Calculated properties

Task: estimate the HISS + transition-state theory with r2SCAN prefactors result for an O vacancy holding two H in amorphous In-Ga-Zn oxide (In:Ga:Zn = 4:2:3) (mean over sites) (remark: a learned potential made the glass; not checked against measurements; in r2SCAN it would probably ionise first at some sites; a larger cell would probably lower r2SCAN's barrier at most sites).
Answer: log10 of the lowest-barrier hop rate per second, two H on metals → H2, charge 0, 100 °C -8.6, log10 of the lowest-barrier hop rate per second, two H on metals → H2, charge 0, 250 °C -2.3 and log10 of the lowest-barrier hop rate per second, two H on metals → H2, charge 0, 400 °C 1.3

Task: estimate the HISS + transition-state theory with r2SCAN prefactors result for missing oxygen atom in the amorphous In2O3 network (averaged across sites) (remark: a learned potential made the glass; not checked against measurements).
Answer: log10 vacancy hopping rate [s⁻¹], lowest-Ea jump, charge +2, 100 °C 3.9, log10 vacancy hopping rate [s⁻¹], lowest-Ea jump, charge +2, 250 °C 6.4 and log10 vacancy hopping rate [s⁻¹], lowest-Ea jump, charge +2, 400 °C 7.8

Q: What does HSE06 + transition-state theory with r2SCAN prefactors give for two H trapped at one O vacancy in amorphous In–Ga–Zn–O with an In:Ga:Zn cation ratio of 5:1:3 (averaged across sites) (remark: a learned potential made the glass; not checked against measurements)?
A: The log10 of the hop rate (s⁻¹) for the lowest-barrier H jump between metal atoms, charge state 0, 100 °C is 2.3, the log10 of the hop rate (s⁻¹) for the lowest-barrier H jump between metal atoms, charge state 0, 250 °C is 5.5 and the log10 of the hop rate (s⁻¹) for the lowest-barrier H jump between metal atoms, charge state 0, 400 °C is 7.3.

Q: What does HISS + transition-state theory with r2SCAN prefactors give for hydrogen-occupied oxygen vacancy (one H) in a-In-Ga-Zn-O, metal atomic ratio In:Ga:Zn = 3:1:1 (averaged across sites) (remark: a learned potential made the glass; not checked against measurements; in r2SCAN it would probably ionise first at some sites)?
A: The log10 of the hop rate (s⁻¹) for the lowest-barrier jump of metal-bound H to form a hydroxyl, charge state +1, 100 °C is -4.1, the log10 of the hop rate (s⁻¹) for the lowest-barrier jump of metal-bound H to form a hydroxyl, charge state +1, 250 °C is 0.8 and the log10 of the hop rate (s⁻¹) for the lowest-barrier jump of metal-bound H to form a hydroxyl, charge state +1, 400 °C is 3.6.